Calculated properties

crystal; space group; method; energy above hull [meV/atom]; density [g/cm³]
triclinic Na2Cu7O2(SeO3)4Cl4; P-1; r2SCAN+U; 0.0; 4.11